Calculated properties

Within DFT (r2SCAN), InNaK2Sb2 (Ibam) is found to have a modulus of elasticity in shear of 11 GPa and a modulus of elasticity of 29 GPa. Within r2SCAN+rVV10, Y7RbTe20 (Cmcm) is found to have a formation enthalpy of -1.1 eV atom⁻¹. the Zn5O4F2 (910) surface (Cm) was studied in DFT (r2SCAN) (remark: may be polar), where its γ_surf equals 0.7 J m-2. Ge2O3 (R-3) was studied in hybrid DFT (HSE06), where its calculated band gap Eg equals 4.5 eV. Al3GaMn2B2 (Pmmn) was studied in DFT (r2SCAN), where its formation enthalpy equals -0.2 eV atom⁻¹. Ga18In17MnAs35Se (Pm) was studied in r2SCAN+rVV10, where its modulus of elasticity in shear equals 35 GPa and its modulus of elasticity equals 89 GPa. Within DFT (r2SCAN), the AlRuFeV (311) surface (F-43m) (no spin) is found to have a γ_surf of 3.5 J m-2. Within DFT (r2SCAN), Zn4Mo4O15(O2) (Cm) is found to have a formation enthalpy of -1.8 eV atom⁻¹. Within hybrid DFT (HSE06), CaLi2SiO4 (I-42m) is found to have a calculated direct gap Eg^dir of 7.73 eV. Within DFT (r2SCAN), Hg3Fe9Mn2 (P4/mmm) is found to have a ρ_calc of 9.82 g/cm³, a ΔE vs. competing phases of 68 meV atom⁻¹, a cohesion energy of 3.49 eV atom⁻¹ and an electronic density of states at the Fermi level N(EF) of 0.69 per eV per atom. Within DFT (r2SCAN), the K9BaOC4N8F (001) surface (P2) is found to have a γ_surf of 0.3 J m-2. Within r2SCAN+rVV10, without spin-orbit coupling, averaged at 300 K, over all directions, CuLa3SiSe7 (P63) is found to have an average hole effective mass of 1.76 m_0.